DFT results

| Crystal | Space group | Functional | Remark | ΔE_mix vs. Pm-3m CuZr and Pm-3m CuPd [meV atom⁻¹] |
|---|---|---|---|---|
| cubic Cu4ZrPd3 intermetallic | No. 229 | DFT (PBEsol) | doubtful: the cell and its end members may not have kept one structure | -49.16 |